Relaxed structures from a DFT study of Ni at the Σ7 (321)[-111] symmetric tilt grain boundary in fcc Cu

They can include metastable forms and reference structures, such as a clean host or a free molecule. Learned potentials proposed many of the starting structures, and made any amorphous part.

A periodic cell (Cu199Ni), relaxed in r2SCAN with the first 32 atoms held:
200
Lattice="8.2576 -3.8621 0 8.2576 7.7243 0 0 0 24.3917" pbc="T T T"
Cu 5.228 -0.902 0.662
Cu 3.164 2.96 0.662
Cu 9.357 2.96 0.662
Cu 7.293 6.822 0.662
Cu 3.298 0.558 1.048
Cu 9.491 0.558 1.048
Cu 7.427 4.42 1.048
Cu 13.62 4.42 1.048
Cu 9.492 -2.159 1.667
Cu 7.427 1.703 1.667
Cu 13.621 1.704 1.667
Cu 11.556 5.566 1.667
Cu 7.43 -0.774 1.836
Cu 5.365 3.088 1.836
Cu 11.559 3.088 1.836
Cu 9.494 6.95 1.836
Cu 4.968 -0.919 22.712
Cu 11.162 -0.919 22.712
Cu 9.097 2.943 22.712
Cu 15.29 2.943 22.712
Cu 6.919 -2.384 23.582
Cu 4.854 1.478 23.582
Cu 11.048 1.478 23.582
Cu 8.983 5.34 23.582
Cu 0.879 0.191 23.867
Cu 7.073 0.191 23.867
Cu 5.008 4.053 23.867
Cu 11.202 4.053 23.867
Cu 2.865 -1.233 23.986
Cu 9.059 -1.233 23.986
Cu 6.994 2.629 23.986
Cu 13.188 2.629 23.986
Cu 7.43 -3.18 2.501
Cu 5.366 0.682 2.501
Cu 11.559 0.682 2.5
Cu 9.495 4.544 2.501
Cu 5.384 -1.781 3.008
Cu 3.32 2.081 3.007
Cu 9.513 2.081 3.007
Cu 7.448 5.943 3.008
Cu 3.285 -0.414 3.417
Cu 9.478 -0.414 3.416
Cu 7.414 3.448 3.417
Cu 13.607 3.449 3.417
Cu 1.234 0.918 3.95
Cu 7.427 0.917 3.954
Cu 5.362 4.781 3.95
Cu 11.557 4.781 3.951
Cu 7.436 -1.531 4.382
Cu 5.371 2.33 4.38
Cu 11.564 2.331 4.381
Cu 9.501 6.193 4.382
Cu 5.355 -0.144 4.893
Cu 11.546 -0.143 4.89
Cu 9.483 3.719 4.891
Cu 15.677 3.721 4.892
Cu 3.297 1.23 5.369
Cu 9.488 1.228 5.37
Cu 7.426 5.091 5.371
Cu 13.62 5.092 5.372
Cu 3.295 -1.254 5.818
Cu 9.484 -1.256 5.814
Cu 7.419 2.605 5.817
Cu 13.614 2.607 5.816
Cu 1.231 0.113 6.319
Cu 7.423 0.106 6.33
Cu 5.359 3.972 6.317
Cu 11.553 3.974 6.318
Cu 7.416 -2.351 6.809
Cu 5.351 1.505 6.801
Cu 11.542 1.504 6.803
Cu 9.482 5.368 6.804
Cu 5.365 -0.96 7.272
Cu 3.289 2.9 7.265
Cu 9.484 2.899 7.265
Cu 7.421 6.764 7.264
Cu 3.292 0.397 7.755
Cu 9.477 0.389 7.756
Cu 7.422 4.253 7.757
Cu 13.616 4.256 7.756
Cu 9.469 -2.086 8.189
Cu 7.413 1.758 8.189
Cu 13.607 1.769 8.186
Cu 11.548 5.633 8.188
Ni 7.423 -0.718 8.71
Cu 5.36 3.137 8.714
Cu 11.553 3.14 8.715
Cu 9.49 7.003 8.715
Cu 7.401 -3.144 9.242
Cu 5.341 0.698 9.242
Cu 11.524 0.704 9.246
Cu 9.462 4.568 9.249
Cu 5.384 -1.757 9.598
Cu 3.304 2.097 9.598
Cu 9.496 2.1 9.595
Cu 7.432 5.965 9.595
Cu 3.29 -0.494 10.132
Cu 9.469 -0.492 10.118
Cu 7.414 3.363 10.134
Cu 13.61 3.37 10.131
Cu 1.221 0.926 10.516
Cu 7.408 0.914 10.508
Cu 5.345 4.787 10.514
Cu 11.543 4.79 10.515
Cu 7.519 -1.477 11.345
Cu 5.46 2.389 11.391
Cu 11.65 2.388 11.383
Cu 9.589 6.252 11.386
Cu 5.308 -0.183 11.672
Cu 11.494 -0.186 11.665
Cu 9.436 3.678 11.669
Cu 15.63 3.68 11.666
Cu 3.32 1.24 11.79
Cu 9.508 1.239 11.784
Cu 7.448 5.104 11.785
Cu 13.642 5.104 11.789
Cu 9.219 -2.961 12.857
Cu 7.156 0.909 12.853
Cu 13.346 0.902 12.855
Cu 11.284 4.766 12.857
Cu 2.896 -0.556 13.238
Cu 9.083 -0.561 13.23
Cu 7.025 3.309 13.236
Cu 13.217 3.304 13.233
Cu 4.957 -1.697 13.863
Cu 2.89 2.166 13.862
Cu 9.086 2.164 13.86
Cu 7.022 6.025 13.861
Cu 7.017 -3.084 14.027
Cu 4.954 0.78 14.027
Cu 11.145 0.777 14.027
Cu 9.083 4.64 14.03
Cu 7.018 -0.677 14.69
Cu 4.953 3.184 14.693
Cu 11.148 3.183 14.692
Cu 9.084 7.045 14.695
Cu 9.062 -2.077 15.2
Cu 6.998 1.786 15.201
Cu 13.191 1.785 15.199
Cu 11.127 5.647 15.201
Cu 2.905 0.418 15.608
Cu 9.098 0.417 15.605
Cu 7.033 4.279 15.607
Cu 13.226 4.279 15.606
Cu 4.955 -0.913 16.143
Cu 11.148 -0.914 16.143
Cu 9.084 2.948 16.142
Cu 15.276 2.948 16.142
Cu 7.009 -2.326 16.571
Cu 4.946 1.536 16.573
Cu 11.138 1.535 16.572
Cu 9.073 5.397 16.574
Cu 0.833 0.148 17.083
Cu 7.027 0.147 17.082
Cu 4.962 4.01 17.083
Cu 11.155 4.009 17.083
Cu 2.89 -1.225 17.563
Cu 9.084 -1.225 17.562
Cu 7.02 2.638 17.564
Cu 13.212 2.637 17.563
Cu 2.894 1.26 18.008
Cu 9.088 1.259 18.007
Cu 7.023 5.122 18.008
Cu 13.217 5.121 18.008
Cu 4.955 -0.106 18.509
Cu 11.148 -0.106 18.511
Cu 9.084 3.756 18.51
Cu 15.277 3.756 18.509
Cu 7.027 -1.501 18.995
Cu 4.963 2.362 18.995
Cu 11.156 2.362 18.995
Cu 9.092 6.224 18.996
Cu 9.087 -2.895 19.459
Cu 7.023 0.966 19.458
Cu 13.216 0.967 19.459
Cu 11.152 4.829 19.459
Cu 2.892 -0.388 19.949
Cu 9.085 -0.388 19.949
Cu 7.021 3.474 19.949
Cu 13.214 3.474 19.95
Cu 4.965 -1.763 20.381
Cu 2.901 2.099 20.381
Cu 9.094 2.099 20.381
Cu 7.029 5.961 20.381
Cu 7.019 -3.135 20.909
Cu 4.955 0.728 20.909
Cu 11.148 0.728 20.909
Cu 9.084 4.59 20.909
Cu 7.046 -0.7 21.444
Cu 4.982 3.163 21.444
Cu 11.175 3.163 21.444
Cu 9.11 7.025 21.444
Cu 9.076 -2.093 21.793
Cu 7.012 1.769 21.793
Cu 13.204 1.769 21.794
Cu 11.141 5.632 21.793
Cu 2.9 0.5 22.328
Cu 9.093 0.5 22.327
Cu 7.028 4.362 22.327
Cu 13.221 4.363 22.328

A periodic cell (Cu199Ni), relaxed in r2SCAN with the first 32 atoms held:
200
Lattice="8.2576 -3.8621 0 8.2576 7.7243 0 0 0 24.3917" pbc="T T T"
Cu 5.228 -0.902 0.662
Cu 3.164 2.96 0.662
Cu 9.357 2.96 0.662
Cu 7.293 6.822 0.662
Cu 3.298 0.558 1.048
Cu 9.491 0.558 1.048
Cu 7.427 4.42 1.048
Cu 13.62 4.42 1.048
Cu 9.492 -2.159 1.667
Cu 7.427 1.703 1.667
Cu 13.621 1.704 1.667
Cu 11.556 5.566 1.667
Cu 7.43 -0.774 1.836
Cu 5.365 3.088 1.836
Cu 11.559 3.088 1.836
Cu 9.494 6.95 1.836
Cu 4.968 -0.919 22.712
Cu 11.162 -0.919 22.712
Cu 9.097 2.943 22.712
Cu 15.29 2.943 22.712
Cu 6.919 -2.384 23.582
Cu 4.854 1.478 23.582
Cu 11.048 1.478 23.582
Cu 8.983 5.34 23.582
Cu 0.879 0.191 23.867
Cu 7.073 0.191 23.867
Cu 5.008 4.053 23.867
Cu 11.202 4.053 23.867
Cu 2.865 -1.233 23.986
Cu 9.059 -1.233 23.986
Cu 6.994 2.629 23.986
Cu 13.188 2.629 23.986
Cu 7.429 -3.18 2.5
Cu 5.365 0.683 2.501
Cu 11.559 0.682 2.501
Cu 9.494 4.545 2.5
Cu 5.384 -1.781 3.009
Cu 3.319 2.081 3.008
Cu 9.513 2.081 3.008
Cu 7.448 5.944 3.009
Cu 3.284 -0.413 3.417
Cu 9.477 -0.414 3.417
Cu 7.413 3.449 3.416
Cu 13.606 3.448 3.418
Cu 1.233 0.919 3.951
Cu 7.426 0.919 3.95
Cu 5.362 4.781 3.95
Cu 11.555 4.781 3.951
Cu 7.435 -1.532 4.382
Cu 5.37 2.331 4.382
Cu 11.563 2.331 4.382
Cu 9.499 6.193 4.381
Cu 5.353 -0.142 4.891
Cu 11.546 -0.143 4.892
Cu 9.482 3.72 4.89
Cu 15.674 3.72 4.892
Cu 3.294 1.23 5.371
Cu 9.488 1.23 5.371
Cu 7.424 5.092 5.371
Cu 13.617 5.092 5.372
Cu 3.29 -1.255 5.817
Cu 9.483 -1.255 5.818
Cu 7.419 2.607 5.816
Cu 13.611 2.607 5.819
Cu 1.227 0.111 6.319
Cu 7.421 0.111 6.319
Cu 5.357 3.974 6.32
Cu 11.55 3.973 6.32
Cu 7.412 -2.357 6.806
Cu 5.348 1.506 6.805
Cu 11.542 1.505 6.806
Cu 9.477 5.368 6.804
Cu 5.352 -0.961 7.267
Cu 3.288 2.901 7.268
Cu 9.481 2.902 7.265
Cu 7.416 6.763 7.268
Cu 3.289 0.395 7.759
Cu 9.483 0.394 7.759
Cu 7.418 4.256 7.758
Cu 13.61 4.255 7.76
Cu 9.474 -2.094 8.191
Cu 7.408 1.77 8.188
Cu 13.601 1.768 8.195
Cu 11.537 5.631 8.19
Cu 7.418 -0.722 8.719
Cu 5.353 3.142 8.72
Cu 11.546 3.138 8.721
Cu 9.481 7.002 8.718
Cu 7.389 -3.155 9.256
Cu 5.326 0.707 9.252
Cu 11.517 0.707 9.262
Cu 9.453 4.569 9.253
Cu 5.36 -1.761 9.599
Cu 3.297 2.104 9.605
Cu 9.486 2.102 9.598
Cu 7.423 5.963 9.602
Cu 3.279 -0.496 10.137
Cu 9.473 -0.497 10.138
Cu 7.406 3.367 10.137
Cu 13.598 3.364 10.142
Cu 1.209 0.922 10.521
Cu 7.405 0.926 10.519
Cu 5.335 4.784 10.528
Cu 11.532 4.784 10.52
Cu 7.525 -1.468 11.413
Cu 5.455 2.389 11.4
Cu 11.651 2.39 11.429
Cu 9.584 6.25 11.399
Cu 5.306 -0.181 11.674
Cu 11.489 -0.185 11.705
Cu 9.43 3.68 11.675
Cu 15.626 3.68 11.68
Cu 3.315 1.238 11.79
Cu 9.515 1.242 11.785
Cu 7.439 5.102 11.791
Cu 13.637 5.106 11.788
Cu 9.225 -2.95 12.864
Cu 7.164 0.901 12.86
Cu 13.339 0.903 12.871
Cu 11.288 4.763 12.862
Cu 2.902 -0.557 13.241
Cu 7.034 3.304 13.242
Cu 13.231 3.308 13.239
Cu 9.116 -0.539 13.25
Cu 4.965 -1.699 13.866
Cu 9.108 2.148 13.863
Cu 2.905 2.172 13.861
Cu 7.027 6.02 13.868
Cu 7.024 -3.088 14.038
Cu 4.962 0.778 14.033
Cu 9.089 4.631 14.038
Ni 11.161 0.765 14.058
Cu 7.03 -0.681 14.693
Cu 4.957 3.186 14.697
Cu 11.159 3.166 14.684
Cu 9.089 7.042 14.693
Cu 9.07 -2.079 15.202
Cu 7.008 1.784 15.201
Cu 13.19 1.78 15.199
Cu 11.133 5.641 15.203
Cu 2.91 0.417 15.607
Cu 9.109 0.415 15.61
Cu 7.036 4.278 15.613
Cu 13.23 4.276 15.61
Cu 4.96 -0.915 16.144
Cu 11.153 -0.905 16.133
Cu 9.089 2.947 16.14
Cu 15.279 2.945 16.146
Cu 7.015 -2.327 16.574
Cu 4.951 1.536 16.573
Cu 11.143 1.533 16.566
Cu 9.078 5.397 16.575
Cu 0.837 0.146 17.082
Cu 7.032 0.146 17.083
Cu 4.966 4.009 17.085
Cu 11.158 4.005 17.08
Cu 2.894 -1.226 17.563
Cu 9.088 -1.227 17.563
Cu 7.023 2.636 17.563
Cu 13.215 2.635 17.564
Cu 2.899 1.262 18.003
Cu 9.092 1.259 18.007
Cu 7.026 5.12 18.011
Cu 13.22 5.12 18.008
Cu 4.958 -0.107 18.51
Cu 11.152 -0.107 18.508
Cu 9.087 3.754 18.509
Cu 15.28 3.755 18.511
Cu 7.03 -1.502 18.996
Cu 4.966 2.361 18.995
Cu 11.159 2.359 18.993
Cu 9.094 6.223 18.995
Cu 9.09 -2.897 19.459
Cu 7.026 0.966 19.459
Cu 13.219 0.965 19.46
Cu 11.155 4.827 19.457
Cu 2.894 -0.389 19.947
Cu 9.088 -0.389 19.949
Cu 13.216 3.472 19.95
Cu 7.024 3.472 19.951
Cu 4.967 -1.764 20.381
Cu 2.903 2.098 20.38
Cu 9.097 2.098 20.381
Cu 7.032 5.96 20.383
Cu 7.021 -3.135 20.909
Cu 4.956 0.727 20.908
Cu 11.15 0.726 20.908
Cu 9.086 4.589 20.907
Cu 7.048 -0.7 21.445
Cu 4.983 3.161 21.445
Cu 11.176 3.161 21.444
Cu 9.112 7.024 21.445
Cu 9.078 -2.093 21.793
Cu 7.013 1.768 21.793
Cu 13.206 1.768 21.794
Cu 11.142 5.631 21.793
Cu 2.901 0.5 22.327
Cu 9.094 0.5 22.327
Cu 7.029 4.362 22.328
Cu 13.222 4.362 22.327

A periodic cell (Cu199Ni), relaxed in r2SCAN with the first 32 atoms held:
200
Lattice="8.2576 -3.8621 0 8.2576 7.7243 0 0 0 24.3917" pbc="T T T"
Cu 5.228 -0.902 0.662
Cu 3.164 2.96 0.662
Cu 9.357 2.96 0.662
Cu 7.293 6.822 0.662
Cu 3.298 0.558 1.048
Cu 9.491 0.558 1.048
Cu 7.427 4.42 1.048
Cu 13.62 4.42 1.048
Cu 9.492 -2.159 1.667
Cu 7.427 1.703 1.667
Cu 13.621 1.704 1.667
Cu 11.556 5.566 1.667
Cu 7.43 -0.774 1.836
Cu 5.365 3.088 1.836
Cu 11.559 3.088 1.836
Cu 9.494 6.95 1.836
Cu 4.968 -0.919 22.712
Cu 11.162 -0.919 22.712
Cu 9.097 2.943 22.712
Cu 15.29 2.943 22.712
Cu 6.919 -2.384 23.582
Cu 4.854 1.478 23.582
Cu 11.048 1.478 23.582
Cu 8.983 5.34 23.582
Cu 0.879 0.191 23.867
Cu 7.073 0.191 23.867
Cu 5.008 4.053 23.867
Cu 11.202 4.053 23.867
Cu 2.865 -1.233 23.986
Cu 9.059 -1.233 23.986
Cu 6.994 2.629 23.986
Cu 13.188 2.629 23.986
Cu 7.431 -3.18 2.501
Cu 5.367 0.682 2.502
Cu 11.56 0.682 2.501
Cu 9.496 4.544 2.502
Cu 5.386 -1.782 3.009
Cu 3.322 2.081 3.008
Cu 9.514 2.081 3.008
Cu 7.45 5.942 3.008
Cu 3.287 -0.415 3.417
Cu 9.48 -0.415 3.418
Cu 7.415 3.447 3.417
Cu 13.609 3.448 3.417
Cu 1.237 0.917 3.95
Cu 5.365 4.78 3.95
Cu 7.43 0.917 3.952
Cu 11.559 4.78 3.951
Cu 7.439 -1.533 4.381
Cu 5.375 2.33 4.382
Cu 11.567 2.329 4.382
Cu 9.503 6.192 4.383
Cu 5.358 -0.145 4.893
Cu 11.55 -0.145 4.891
Cu 9.486 3.717 4.892
Cu 15.68 3.718 4.892
Cu 3.3 1.228 5.37
Cu 9.493 1.228 5.371
Cu 7.429 5.09 5.372
Cu 13.622 5.09 5.372
Cu 3.296 -1.257 5.817
Cu 9.488 -1.258 5.817
Cu 7.424 2.604 5.817
Cu 13.618 2.605 5.816
Cu 1.235 0.11 6.32
Cu 7.428 0.107 6.324
Cu 5.363 3.972 6.319
Cu 11.557 3.971 6.32
Cu 7.421 -2.358 6.806
Cu 5.356 1.502 6.804
Cu 11.548 1.504 6.804
Cu 9.486 5.365 6.806
Cu 5.362 -0.964 7.271
Cu 3.296 2.899 7.266
Cu 9.489 2.898 7.268
Cu 7.425 6.762 7.267
Cu 3.298 0.392 7.757
Cu 9.49 0.39 7.759
Cu 7.426 4.253 7.758
Cu 13.62 4.253 7.76
Cu 9.485 -2.095 8.19
Cu 7.417 1.765 8.191
Cu 13.611 1.768 8.19
Cu 11.551 5.629 8.192
Cu 7.431 -0.731 8.733
Cu 5.362 3.137 8.716
Cu 11.557 3.138 8.721
Cu 9.493 7.001 8.719
Cu 7.401 -3.158 9.255
Cu 5.337 0.704 9.251
Cu 11.526 0.701 9.25
Cu 9.468 4.565 9.253
Cu 5.38 -1.764 9.609
Cu 3.304 2.097 9.602
Cu 9.497 2.095 9.601
Cu 7.434 5.957 9.598
Cu 3.29 -0.495 10.132
Cu 9.476 -0.5 10.148
Cu 7.417 3.362 10.137
Cu 13.611 3.365 10.141
Cu 1.216 0.931 10.52
Cu 7.416 0.912 10.522
Cu 5.347 4.782 10.518
Cu 11.551 4.788 10.522
Ni 7.516 -1.485 11.351
Cu 5.462 2.383 11.385
Cu 11.653 2.387 11.384
Cu 9.591 6.249 11.382
Cu 5.325 -0.193 11.666
Cu 11.501 -0.191 11.671
Cu 9.436 3.678 11.673
Cu 15.639 3.684 11.66
Cu 3.329 1.231 11.793
Cu 9.52 1.243 11.794
Cu 7.448 5.104 11.791
Cu 13.667 5.105 11.798
Cu 9.208 -2.956 12.851
Cu 7.155 0.898 12.856
Cu 13.343 0.905 12.858
Cu 11.282 4.771 12.858
Cu 2.881 -0.553 13.245
Cu 9.064 -0.575 13.202
Cu 7.016 3.304 13.234
Cu 13.209 3.307 13.232
Cu 4.948 -1.691 13.861
Cu 2.88 2.168 13.858
Cu 9.078 2.17 13.862
Cu 7.014 6.031 13.861
Cu 7.011 -3.076 14.015
Cu 4.946 0.784 14.022
Cu 11.133 0.777 14.025
Cu 9.076 4.645 14.029
Cu 7.012 -0.677 14.688
Cu 4.945 3.185 14.691
Cu 11.141 3.185 14.692
Cu 9.075 7.05 14.694
Cu 9.055 -2.073 15.194
Cu 6.991 1.787 15.198
Cu 13.184 1.787 15.198
Cu 11.121 5.649 15.203
Cu 2.898 0.422 15.607
Cu 9.092 0.417 15.597
Cu 7.026 4.282 15.606
Cu 13.221 4.281 15.604
Cu 4.948 -0.911 16.142
Cu 11.141 -0.912 16.14
Cu 9.077 2.95 16.143
Cu 15.27 2.952 16.14
Cu 7.004 -2.324 16.568
Cu 4.94 1.538 16.572
Cu 11.132 1.537 16.571
Cu 9.068 5.4 16.573
Cu 7.022 0.149 17.078
Cu 0.827 0.151 17.081
Cu 4.956 4.011 17.08
Cu 11.15 4.01 17.082
Cu 2.885 -1.222 17.563
Cu 9.079 -1.223 17.558
Cu 7.014 2.639 17.562
Cu 13.207 2.638 17.561
Cu 2.891 1.261 18.008
Cu 9.083 1.26 18.005
Cu 7.018 5.123 18.006
Cu 13.212 5.123 18.006
Cu 4.952 -0.105 18.509
Cu 11.144 -0.105 18.509
Cu 9.079 3.757 18.51
Cu 15.273 3.758 18.508
Cu 7.024 -1.499 18.993
Cu 4.96 2.363 18.995
Cu 11.152 2.362 18.995
Cu 9.087 6.226 18.995
Cu 9.085 -2.894 19.457
Cu 7.02 0.967 19.456
Cu 13.213 0.967 19.457
Cu 11.149 4.83 19.458
Cu 2.889 -0.387 19.949
Cu 9.082 -0.388 19.947
Cu 7.018 3.475 19.949
Cu 13.211 3.474 19.948
Cu 4.963 -1.763 20.38
Cu 2.899 2.099 20.381
Cu 9.091 2.099 20.381
Cu 7.027 5.962 20.381
Cu 7.018 -3.134 20.908
Cu 4.953 0.728 20.908
Cu 11.146 0.728 20.909
Cu 9.082 4.591 20.909
Cu 7.045 -0.699 21.443
Cu 4.981 3.163 21.444
Cu 11.173 3.163 21.443
Cu 9.109 7.026 21.444
Cu 9.075 -2.092 21.793
Cu 7.01 1.769 21.792
Cu 13.203 1.769 21.793
Cu 11.139 5.632 21.793
Cu 2.899 0.5 22.327
Cu 9.092 0.5 22.326
Cu 7.027 4.362 22.327
Cu 13.221 4.362 22.326

A periodic cell (Cu199Ni), relaxed in r2SCAN with the first 32 atoms held:
200
Lattice="8.2576 -3.8621 0 8.2576 7.7243 0 0 0 24.3917" pbc="T T T"
Cu 5.228 -0.902 0.662
Cu 3.164 2.96 0.662
Cu 9.357 2.96 0.662
Cu 7.293 6.822 0.662
Cu 3.298 0.558 1.048
Cu 9.491 0.558 1.048
Cu 7.427 4.42 1.048
Cu 13.62 4.42 1.048
Cu 9.492 -2.159 1.667
Cu 7.427 1.703 1.667
Cu 13.621 1.704 1.667
Cu 11.556 5.566 1.667
Cu 7.43 -0.774 1.836
Cu 5.365 3.088 1.836
Cu 11.559 3.088 1.836
Cu 9.494 6.95 1.836
Cu 4.968 -0.919 22.712
Cu 11.162 -0.919 22.712
Cu 9.097 2.943 22.712
Cu 15.29 2.943 22.712
Cu 6.919 -2.384 23.582
Cu 4.854 1.478 23.582
Cu 11.048 1.478 23.582
Cu 8.983 5.34 23.582
Cu 0.879 0.191 23.867
Cu 7.073 0.191 23.867
Cu 5.008 4.053 23.867
Cu 11.202 4.053 23.867
Cu 2.865 -1.233 23.986
Cu 9.059 -1.233 23.986
Cu 6.994 2.629 23.986
Cu 13.188 2.629 23.986
Cu 7.43 -3.18 2.5
Cu 5.366 0.682 2.501
Cu 11.559 0.682 2.5
Cu 9.495 4.544 2.501
Cu 5.384 -1.781 3.008
Cu 3.32 2.081 3.008
Cu 9.513 2.081 3.008
Cu 7.449 5.943 3.008
Cu 3.285 -0.414 3.417
Cu 9.478 -0.414 3.417
Cu 7.414 3.448 3.417
Cu 13.607 3.448 3.417
Cu 5.363 4.78 3.95
Cu 1.234 0.918 3.95
Cu 7.428 0.918 3.95
Cu 11.556 4.78 3.95
Cu 7.436 -1.532 4.382
Cu 5.372 2.33 4.381
Cu 11.565 2.33 4.381
Cu 9.5 6.192 4.381
Cu 5.354 -0.144 4.891
Cu 11.547 -0.144 4.891
Cu 9.483 3.718 4.892
Cu 15.676 3.719 4.891
Cu 3.296 1.228 5.371
Cu 9.49 1.229 5.371
Cu 7.426 5.092 5.372
Cu 13.618 5.09 5.371
Cu 3.291 -1.257 5.817
Cu 9.485 -1.256 5.817
Cu 7.42 2.607 5.816
Cu 13.614 2.606 5.816
Cu 1.229 0.11 6.318
Cu 7.423 0.11 6.319
Cu 5.359 3.972 6.318
Cu 11.552 3.972 6.32
Cu 7.415 -2.358 6.805
Cu 5.351 1.504 6.803
Cu 11.544 1.504 6.803
Cu 9.48 5.366 6.806
Cu 5.354 -0.963 7.266
Cu 3.291 2.9 7.267
Cu 9.484 2.9 7.271
Cu 7.418 6.762 7.266
Cu 3.291 0.392 7.759
Cu 9.485 0.394 7.757
Cu 7.42 4.255 7.759
Cu 13.613 4.254 7.761
Cu 9.476 -2.094 8.19
Cu 7.412 1.769 8.188
Cu 13.603 1.768 8.189
Cu 11.54 5.629 8.192
Cu 7.42 -0.724 8.718
Cu 5.357 3.139 8.718
Cu 11.547 3.137 8.719
Cu 9.484 7 8.719
Cu 7.392 -3.157 9.254
Cu 5.331 0.706 9.251
Cu 11.52 0.705 9.252
Cu 9.457 4.566 9.257
Cu 5.363 -1.762 9.6
Cu 3.299 2.101 9.601
Cu 9.492 2.096 9.611
Cu 7.425 5.961 9.599
Cu 3.283 -0.496 10.138
Cu 9.475 -0.489 10.134
Cu 7.411 3.363 10.139
Cu 13.599 3.363 10.143
Cu 1.214 0.924 10.519
Cu 7.413 0.926 10.517
Cu 5.341 4.784 10.518
Cu 11.537 4.782 10.522
Cu 7.531 -1.467 11.404
Cu 5.451 2.392 11.394
Cu 11.627 2.372 11.39
Cu 9.589 6.245 11.395
Cu 5.311 -0.181 11.674
Cu 11.471 -0.177 11.676
Cu 9.435 3.657 11.681
Cu 15.63 3.677 11.674
Cu 3.319 1.241 11.79
Ni 9.492 1.23 11.788
Cu 7.451 5.1 11.789
Cu 13.647 5.106 11.789
Cu 0.967 0.903 12.862
Cu 7.174 0.899 12.855
Cu 5.091 4.755 12.855
Cu 11.285 4.766 12.86
Cu 2.902 -0.556 13.239
Cu 9.109 -0.554 13.242
Cu 7.03 3.299 13.232
Cu 13.218 3.3 13.227
Cu 4.963 -1.699 13.863
Cu 2.904 2.162 13.867
Cu 9.097 2.164 13.851
Cu 7.021 6.023 13.861
Cu 7.022 -3.088 14.032
Cu 4.966 0.777 14.03
Cu 11.149 0.784 14.017
Cu 9.084 4.639 14.032
Cu 7.027 -0.682 14.691
Cu 4.962 3.182 14.696
Cu 11.153 3.183 14.696
Cu 9.086 7.042 14.695
Cu 9.069 -2.08 15.203
Cu 7.007 1.784 15.199
Cu 13.195 1.783 15.199
Cu 11.132 5.646 15.202
Cu 2.91 0.415 15.609
Cu 9.105 0.419 15.607
Cu 7.038 4.278 15.608
Cu 13.23 4.276 15.605
Cu 4.96 -0.916 16.143
Cu 11.154 -0.913 16.144
Cu 9.088 2.947 16.14
Cu 15.28 2.946 16.144
Cu 7.013 -2.329 16.573
Cu 4.951 1.535 16.573
Cu 11.144 1.535 16.574
Cu 9.079 5.396 16.575
Cu 0.837 0.145 17.085
Cu 7.032 0.146 17.081
Cu 4.967 4.009 17.084
Cu 11.159 4.007 17.084
Cu 2.895 -1.226 17.564
Cu 9.088 -1.226 17.562
Cu 7.023 2.636 17.562
Cu 13.216 2.636 17.563
Cu 2.899 1.258 18.008
Cu 9.092 1.259 18.007
Cu 7.027 5.12 18.008
Cu 13.22 5.12 18.008
Cu 4.959 -0.107 18.51
Cu 11.152 -0.107 18.511
Cu 9.087 3.755 18.511
Cu 15.28 3.755 18.511
Cu 7.031 -1.501 18.995
Cu 4.966 2.361 18.996
Cu 11.159 2.361 18.997
Cu 9.095 6.223 18.997
Cu 9.09 -2.896 19.459
Cu 7.026 0.966 19.458
Cu 13.219 0.966 19.459
Cu 11.154 4.828 19.459
Cu 2.895 -0.389 19.95
Cu 9.088 -0.388 19.949
Cu 7.024 3.473 19.949
Cu 13.216 3.473 19.95
Cu 4.968 -1.764 20.381
Cu 2.903 2.098 20.381
Cu 9.096 2.098 20.381
Cu 7.032 5.96 20.381
Cu 7.021 -3.135 20.909
Cu 4.957 0.727 20.909
Cu 11.15 0.727 20.909
Cu 9.086 4.589 20.91
Cu 7.047 -0.7 21.445
Cu 4.983 3.162 21.445
Cu 11.176 3.162 21.445
Cu 9.112 7.024 21.445
Cu 9.078 -2.093 21.793
Cu 7.013 1.769 21.793
Cu 13.206 1.769 21.794
Cu 11.142 5.631 21.793
Cu 2.9 0.5 22.327
Cu 9.094 0.5 22.327
Cu 7.029 4.362 22.327
Cu 13.222 4.362 22.327
